Computed values

Compound	System	Theory	Remark	¹⁷O C_Q [MHz]
a-InGaZnO4 at a low density of 5.24 g/cm³	O atom (bonded to 1 In and 3 Zn; 3.56 Å from the defect) at an O vacancy (charge +2; the missing O was bonded to 1 In, 1 Ga and 1 Zn; nearest metals In at 2.3 Å, Zn at 2.4 Å, Ga at 2.8 Å, In at 3.1 Å and Ga at 3.4 Å)	LAK on r2SCAN geometries	such values missed their lab check; a learned potential made the glass	3.19
amorphous InGaZnO_x (In/Ga/Zn molar ratio 4/1/1)	O atom (bonded to 3 In; 3.03 Å from the defect) at interstitial H (charge +1; as a hydroxyl; nearest metals Ga at 2.4 Å, In at 2.7 Å, In at 2.7 Å, Ga at 2.9 Å and Ga at 3.1 Å)	LAK on r2SCAN geometries	such values missed their lab check; a learned potential made the glass	4.36
am-In2O3	O atom (bonded to 3 In at 2.07 to 2.15 Å), defect-free, quenched sample 4	r2SCAN with semicore states	such values missed their lab check; a learned potential made the glass	4.84
amorphous InGaZnO_x (In/Ga/Zn molar ratio 1/2/1)	O atom (bonded to 1 In, 1 Ga and 1 Zn; to 1 In, 1 Ga and 2 Zn without the defect; 2.77 Å from the defect) at interstitial H (charge -1; as H on metal; nearest metals Zn at 1.6 Å, Ga at 1.8 Å, In at 3.1 Å, Ga at 3.2 Å and Ga at 3.2 Å)	HSE06 on r2SCAN geometries	such values missed their lab check; a learned potential made the glass; usually not the lowest form at this charge	5.06